DFT results

Ag<sub>3</sub>Ti(111) surface (Pm-3m), film 4.7 angstroms in thickness / EAM (force field) / surface formation energy 1.02 J m-2
Al<sub>4</sub>GaP<sub>2</sub>Sb<sub>3</sub>(11-20) surface (R3m), film 4.2 angstroms in thickness / PBEsol / surface formation energy 0.52 J m-2